[PBEsol on r2SCAN geometries] cubic scandium trialuminide (Al3Sc) (Pm-3m, cubic), Mg dopant on a Sc site (Mg_Sc) (remark: not checked against measurements): dissolution energy of Mg with elemental bulk Mg and Sc as reference states = 2.27 eV
[RPBE on r2SCAN geometries] an extra W atom in amorphous Ru50Ta50, relaxed from the largest voids, mean over sites (remark: not checked against measurements; a learned potential made the glass): solution energy with respect to elemental bulk W = 0.92 eV
[r2SCAN on r2SCAN+rVV10 geometries] Si40C44H60 model of a-SiC:H at 42 at% H, one Xe atom, deepest energy well in a single cell, centered 2.2 Å from the closest atom of the undisturbed matrix, with a closest contact of 2.53 Å between Xe and H (remark: not checked against measurements; the glass is a bond-switching model): solution energy E_sol (gas-phase reference, negative = bound) = 1.11 eV
[r2SCAN+rVV10] amorphous hydrogenated silicon carbonitride (a-SiCN:H) containing 21 at.% hydrogen (Si46N32C26H28 model), one NH3 molecule, most favorable site in one cell, center to nearest glass atom 1.89 Å before insertion, shortest contact after insertion 1.30 Å for H–H (remark: not checked against measurements; the glass is a bond-switching model; bonds of the glass change; for the intact gas, which may also react with the glass): solution energy E_sol (gas-phase reference, negative = bound) = -0.59 eV, ΔZPE of dissolution = 0.14 eV
[PBEsol on r2SCAN geometries] cubic nickel monoaluminide (NiAl) (Pm-3m, cubic), Sn dopant on an Al site (Sn_Al) (remark: not checked against measurements): dissolution energy of Sn with elemental bulk Sn and Al as reference states = 1.47 eV
[PBEsol on rescaled r2SCAN geometries] cubic copper (Cu) (Fm-3m, cubic), He at a vacancy trap site, 12 Cu neighboring He, counting the cost of forming the vacancy, relative to gas-phase He (remark: not checked against measurements): E_sol (no ZPE) = 2.79 eV, impurity solution energy after r2SCAN zero-point correction = 2.86 eV
[HSE06 on r2SCAN geometries] added aluminum atom in amorphous silicon oxycarbide with 9% C and no H, net charge +3, Fermi energy at midgap, cell average over ground-state sites (remark: not checked against measurements; the glass is a bond-switching model): E_sol (ref. free Al atom) = -0.72 eV
[HSE06 on r2SCAN geometries] one extra Sb atom in 7% F fluorosilicate glass (SiOF), in the 0 charge state, mean over the most stable site of each cell (remark: not checked against measurements; the glass is a bond-switching model): E_sol (ref. free Sb atom) = 0.41 eV
[DD-PBE0 on r2SCAN geometries] Co_i in a-SiCN:H ([H] = 39 at.%), net charge -1, Fermi energy at midgap, cell average over ground-state sites (remark: not checked against measurements; the glass is a bond-switching model; an electronic state is unsure; this method may prefer other sites): E_sol (ref. free Co atom) = -0.34 eV
[RPBE] cubic cobalt metal (Co) (Fm-3m, cubic), C at a vacancy trap site, FM, C–Co CN = 5, incl. E_f(vacancy), μ_C = μ(diamond) (remark: not checked against measurements): E_sol (no ZPE) = 2.08 eV
[r²SCAN] cubic molybdenum (Mo) (Im-3m, cubic), O interstitial (O_i), lowest-energy site, O coordinated by 6 Mo, O from H2O with H2 released (remark: this method missed its lab check on heats of solution): E_sol (no ZPE) = 2.27 eV, E_sol (with ZPE) = 2.03 eV
[PBEsol on r2SCAN geometries] In interstitial in hydrogenated amorphous silicon (a-Si:H, 10 at.% H), net charge +1, Fermi energy at midgap, cell average over ground-state sites (remark: not checked against measurements; a learned potential made the glass; this method may prefer other sites): solution energy with respect to elemental bulk In = -0.23 eV, E_sol (ref. free In atom) = -2.95 eV
[r2SCAN+rVV10] amorphous SiBCN network in which 8% of the atoms are hydrogen (simulation cell Si28B24N54C8H10), one Ar atom, deepest energy well in a single cell, centered 2.57 Å from the closest atom of the undisturbed matrix, with a closest contact of 2.59 Å between Ar and H (remark: not checked against measurements; the glass is a bond-switching model): solution energy E_sol (gas-phase reference, negative = bound) = -0.16 eV, ΔZPE of dissolution = 0.02 eV
[r2SCAN+rVV10] densified amorphous SiO2, one He atom, at one cell's lowest site, centred 2.64 Å from the nearest atom of the undisturbed glass, closest contact He to O 2.68 Å (remark: not checked against measurements; the glass is a bond-switching model): solution energy E_sol (gas-phase reference, negative = bound) = 0.00 eV, ΔZPE of dissolution = 0.03 eV
[RPBE on r2SCAN geometries] trigonal tungsten hemicarbide (W2C) (P-31m, trigonal), Mo interstitial (Mo_i) (remark: not checked against measurements): Mo defect formation energy (reference: elemental bulk Mo) = 5.78 eV
[DD-PBE0 on r2SCAN geometries] an extra Cu atom in amorphous Si3N4, charge -1, Fermi level at mid-gap, mean over cells' lowest sites (remark: not checked against measurements; a learned potential made the glass; the guest binds to a flaw of the glass in some cells): E_sol (ref. free Cu atom) = -1.49 eV
[RPBE on r2SCAN geometries] tetragonal titanium aluminum nitride (TiAlN2) (I4_1/amd, tetragonal), W dopant on a Ti site (W_Ti), ordered alloy (remark: not checked against measurements): dissolution energy of W with elemental bulk W and Ti as reference states = 3.13 eV
[DD-PBE0 on r2SCAN geometries] added Rh atom in a-HfSiO4, net charge +1, Fermi energy at midgap, cell average over ground-state sites (remark: not checked against measurements; a learned potential made the glass): E_sol (ref. free Rh atom) = -2.90 eV
[RPBE on rescaled r2SCAN geometries] cubic ruthenium monoaluminide (RuAl) (Pm-3m, cubic), F interstitial (F_i), energetically preferred site, F with 2 Al and 2 Ru neighbors, HF as the F source, H2 released (remark: not checked against measurements): E_sol (no ZPE) = 4.05 eV, impurity solution energy after r2SCAN zero-point correction = 4.00 eV
[r²SCAN] added V atom in a-SiO2, net charge +3, Fermi energy at midgap, cell average over ground-state sites (remark: not checked against measurements; a learned potential made the glass): solution energy with respect to elemental bulk V = 5.21 eV, E_sol (ref. free V atom) = 0.56 eV
[r2SCAN+rVV10 on rescaled r2SCAN geometries] orthorhombic titanium disilicide (TiSi2) (Fddd, orthorhombic), one C atom captured by the Si monovacancy, C neighbouring 3 Si and 1 Ti, vacancy creation included, C dissolved from diamond, Si removed to its elemental phase (remark: not checked against measurements): E_sol (no ZPE) = 3.05 eV
[r²SCAN] added Mo atom in a-La2O3, net charge +2, Fermi energy at midgap, cell average over ground-state sites (remark: not checked against measurements; a learned potential made the glass; charge or spin leaves the guest in some cells; the glass settled further in some cells): solution energy with respect to elemental bulk Mo = 1.39 eV, E_sol (ref. free Mo atom) = -4.22 eV
[RPBE on rescaled r2SCAN geometries] cubic aluminium (Al) (Fm-3m, cubic), O interstitial (O_i), lowest-energy site, O coordinated by 4 Al, O from H2O with H2 released (remark: the same calculation in r2SCAN missed its lab check on heats of solution): E_sol (no ZPE) = -0.58 eV, impurity solution energy after r2SCAN zero-point correction = -0.78 eV
[rev-vdW-DF2 on r2SCAN+rVV10 geometries] organosilicate glass (SiCOH) with CH3/Si = 1/3 (Si30C10O55H30 model), one triplet O2 molecule, deepest energy well in a single cell, centered 2.75 Å from the closest atom of the undisturbed matrix, with a closest contact of 2.55 Å between O and H (remark: not checked against measurements; the glass is a bond-switching model; the search can miss sites where the gas takes an electron or reacts): solution energy E_sol (gas-phase reference, negative = bound) = -0.21 eV
[RPBE on r2SCAN geometries] hexagonal titanium aluminum carbide (Ti2AlC) (P6_3/mmc, hexagonal), Cu dopant on a Ti site (Cu_Ti) (remark: not checked against measurements): dissolution energy of Cu with elemental bulk Cu and Ti as reference states = 3.13 eV
[HSE06 on r2SCAN geometries] added Ru atom in a-Hf2Si2O5N2, net charge +3, Fermi energy at midgap, cell average over ground-state sites (remark: not checked against measurements; a learned potential made the glass): E_sol (ref. free Ru atom) = -1.95 eV
[r²SCAN] an extra Sn atom in amorphous TaN, relaxed from the largest voids, mean over sites (remark: not checked against measurements; a learned potential made the glass; the glass settled further at some sites): solution energy with respect to elemental bulk Sn = 1.92 eV
[r2SCAN+rVV10] amorphous C96H54 (a-C:H, [H] = 36 at.%), one Xe atom, deepest energy well in a single cell, centered 2.94 Å from the closest atom of the undisturbed matrix, with a closest contact of 2.96 Å between Xe and H (remark: not checked against measurements; the glass is a bond-switching model): solution energy E_sol (gas-phase reference, negative = bound) = -0.46 eV, ΔZPE of dissolution = 0.01 eV
[PBEsol on r2SCAN geometries] tetragonal tungsten silicide (WSi2) (I4/mmm, tetragonal), Ti dopant on a Si site (Ti_Si) (remark: not checked against measurements; may not be converged with the cell's size): dissolution energy of Ti with elemental bulk Ti and Si as reference states = 1.15 eV
[PBEsol on r2SCAN geometries] extra Cu atom in PSG with P:Si = 1:8, net charge -1, Fermi energy at midgap, cell average over ground-state sites (remark: not checked against measurements; the glass is a bond-switching model): solution energy with respect to elemental bulk Cu = 2.78 eV, E_sol (ref. free Cu atom) = -1.29 eV
[HSE06 on r2SCAN geometries] added gallium atom in borosilicate glass with B:Si = 4:15, net charge +1, Fermi energy at midgap, cell average over ground-state sites (remark: not checked against measurements; the glass is a bond-switching model): E_sol (ref. free Ga atom) = -1.95 eV
[DD-PBE0 on r2SCAN geometries] isolated In atom dissolved in bond-switching-generated amorphous SiO2 of standard density, net charge +1, Fermi energy at midgap, cell average over ground-state sites (remark: not checked against measurements; the glass is a bond-switching model): E_sol (ref. free In atom) = -2.39 eV